Computed values

* clean (110) surface of tungsten in comparison with amorphous HfO₂ bearing 6.7 OH per square nanometer, initial uptake of tetrakis(dimethylamido)hafnium after the inhibitor hexamethyldisilazane (100 Pa; a full layer wherever it stays), precursor partial pressure 10 Pa: transition-state theory on rev-vdW-DF2//r2SCAN+rVV10 (no better than guessing on published processes) (remark: this method missed its lab check on sticking probabilities; first steps on ideal surfaces, not a film's selectivity; one patch of a glass that a learned potential made; this approach missed its lab check on selectivity) log10 of the uptake rate ratio of W(110) to HfO₂ at 150 °C -13.2, log10 of the uptake rate ratio of W(110) to HfO₂ at 250 °C -12.8, log10 of the uptake rate ratio of W(110) to HfO₂ at 350 °C -12.2
* MoH2Cp2 adsorbed on Si-terminated tetragonal MoSi2(112): detailed balance with unit sticking on rev-vdW-DF2 (remark: this method missed its lab check on binding energies; some starts fell apart, so it may be short-lived) base-10 logarithm of the desorption rate constant in s⁻¹ at 200 °C 3.9, base-10 logarithm of the desorption rate constant in s⁻¹ at 300 °C 6.2, base-10 logarithm of the desorption rate constant in s⁻¹ at 400 °C 7.8
* freestanding (010)-oriented Hf₀.₅Zr₀.₅O₂ thin film 6 cation layers thick, cut from the ferroelectric orthorhombic Pca2_1 phase, polarization along the c axis, alternating Hf/Zr layers, coverage of 1 NH₃ per 27 Å² on each surface: r2SCAN+rVV10 (remark: the same calculation in HSE06 missed its lab check; sensitive to the arrangement of H; the k-mesh can miss a band edge) IP (bulk VBM, average of both sides) 5.66 eV
* (Ca, Hf)-codoped w-AlN with Ca on 16.7% and Hf on 16.7% of cation sites, (0001) film, biaxial strain ε = -3%, one quasi-random cation arrangement in an Al₃₂Ca₈Hf₈N₄₈ cell: r2SCAN+rVV10 cell volume divided by the number of cation sites 23.45 Å³, axial ratio c/a 1.654, mean wurtzite u value 0.3768, mean in-plane stress (tensile positive) -9.2 GPa
* second intermediate in the aqueous cleavage of the Si-O bond of Si(OH)2-O in the ring Si(OH)2O(Si(OH)2O)3 (a cluster model of SiO2) by water, 3 further explicit waters, in pure water, associative path; at this point: adduct: ωB97M-V/SMD//B3LYP-D4 Wiberg bond order (WBO) of the silicon–oxygen bond to the leaving group 0.53, central Si atomic charge (IAO) 1.88 e, IAO charge on the leaving O -1.03 e
* RuAl(001)/KNbO₃(001)/RuAl(001) capacitor (P4mm film, Ru-terminated electrodes) under short-circuit boundary conditions, 17-cation-layer film, NbO₂ termination, CsCl-structured RuAl strained to the film lattice, abrupt monodomain model: r2SCAN+rVV10 (remark: this method missed its lab check; the electrode is strained by up to 5.8%; sensitive to the k-mesh; carriers spilled into the film in r2SCAN+rVV10, so barriers and fields reflect a pinned band edge, not the interface; includes any change in the interface's bonding) ΔΦB for electrons (P away from electrode − P toward electrode) 0.89 eV, electron barrier change ΔΦn upon switching, scaled to the thick-film limit (polarization away from the electrode minus toward it) 1.29 eV, effective screening length of the metal–ferroelectric interface 0.151 angstrom
* an isolated pair of neutral C and Mo atoms, lowest electronic state found, classical scattering by the repulsive part of the potential, C striking Mo at rest, by laboratory energy: scalar-relativistic r2SCAN (remark: not checked against measurements) nuclear stopping cross section at 113 eV 53.4 eV Å², nuclear stopping cross section at 338 eV 96.4 eV Å², nuclear stopping cross section at 1125 eV 151 eV Å², nuclear stopping cross section at 3376 eV 198 eV Å²
* BuOH adsorbed on bare Ru(0001), adsorbed without dissociation, 0.99/nm²: rev-vdW-DF2 shortest bond from adsorbate O to surface Ru 2.25 angstrom